First-principles data

crystal	case	method	remark	minimum bond distance r<sub>min</sub>(Rh–H) [angstrom]	maximum bond distance r<sub>max</sub>(Rh–H) [angstrom]	minimum Rh–Rh bond length [angstrom]	maximum Rh–Rh bond length [angstrom]
clean Rh(111)	surface Rh atom (bonded to 2 H and 9 Rh; 0.1 Å above the adsorbate-free surface's top heavy atom) beside the adsorbed product of the step SiH3* → SiH2* + H* (earlier: SiH4 dissociates at its bond to H), θ = 1.01 nm⁻²	r2SCAN+rVV10	two H had left the Si atom beforehand, which the equation doesn't show; the product may have lower forms	1.84	1.85	2.62	2.74